amorphous 1:4:1 indium-gallium-zinc oxide, In atom (bonded to 6 O at 2.03 to 2.41 Å), defect-free quenched configuration #4
functional: r²SCAN with semicore states
remark: such values missed their lab check, which had only other elements; a learned potential made the glass
¹¹⁵In C_Q: -277 MHz

a-In-Zn-O (cation ratio In:Zn = 1:2), In atom (bonded to 6 O; 2.83 Å from the defect) at interstitial H (charge -1; as a hydroxyl; nearest metals Zn at 2.3 Å, Zn at 2.5 Å, In at 2.6 Å, In at 2.6 Å and In at 2.8 Å)
functional: r²SCAN
remark: such values missed their lab check, which had only other elements; a learned potential made the glass; it may ionize in a larger cell; metals trap two of the electrons, and in HSE06 such forms are almost never as stable as charge +1; includes a lasting rearrangement of the glass
¹¹⁵In C_Q: -191 MHz
ηQ: 0.70

a-In-Zn-O (cation ratio In:Zn = 5:1), In atom (neighbours O at 2.05, 2.08, 2.10, 2.12 and 2.17 Å; nearest metal Zn at 3.13 Å; 2.7 Å from the defect) at an O vacancy (charge +2; the missing O was bonded to 4 In; nearest metals In at 2.3 Å, In at 2.7 Å, In at 2.7 Å, In at 2.8 Å and In at 3.4 Å)
functional: LAK on r²SCAN geometries
remark: such values missed their lab check, which had only other elements; a learned potential made the glass
¹¹⁵In C_Q: 257 MHz
ηQ: 0.53

amorphous 1:2:1 indium-gallium-zinc oxide, In atom (bonded to 5 O; 3.29 Å from the defect) at an O vacancy holding one H (charge +1; as H on metal; the missing O was bonded to 1 In and 2 Ga; nearest metals Ga at 1.8 Å, Ga at 2.2 Å, In at 3.3 Å, In at 3.4 Å and Ga at 3.5 Å)
functional: LAK on r²SCAN geometries
remark: such values missed their lab check, which had only other elements; a learned potential made the glass
¹¹⁵In C_Q: 289 MHz

amorphous 3:2:1 indium-gallium-zinc oxide, In atom (neighbours O at 2.05, 2.11, 2.13, 2.13 and 2.64 Å; nearest metal In at 3.21 Å; 2.4 Å from the defect) at an O vacancy (charge +2; the missing O was bonded to 2 In, 1 Ga and 1 Zn; nearest metals In at 2.4 Å, In at 2.5 Å, Ga at 2.6 Å, Zn at 2.9 Å and Zn at 3.0 Å)
functional: r²SCAN
remark: such values missed their lab check, which had only other elements; a learned potential made the glass
¹¹⁵In C_Q: -257 MHz
ηQ: 0.41

glassy In2O3, In atom (bonded to 6 O; 3.75 Å from the defect) at an O vacancy holding two H (charge +2; as one H on metal and a hydroxyl; the missing O was bonded to 4 In; nearest metals In at 2.1 Å, In at 2.1 Å, In at 2.4 Å, In at 2.6 Å and In at 3.5 Å)
functional: LAK on r²SCAN geometries
remark: such values missed their lab check, which had only other elements; a learned potential made the glass
¹¹⁵In C_Q: -307 MHz

a-In-Ga-O (cation ratio In:Ga = 2:1), In atom (bonded to 5 O at 2.05 to 2.23 Å), defect-free quenched configuration #6
functional: r²SCAN with semicore states
remark: such values missed their lab check, which had only other elements; a learned potential made the glass; the sign means little, as η is near 1
¹¹⁵In C_Q: 295 MHz

a-In-Ga-O (cation ratio In:Ga = 1:1), In atom (bonded to 5 O at 2.03 to 2.32 Å) (the higher in coupling of 2 such), defect-free quenched configuration #7
functional: LAK on r²SCAN geometries
remark: such values missed their lab check, which had only other elements; a learned potential made the glass
¹¹⁵In C_Q: 166 MHz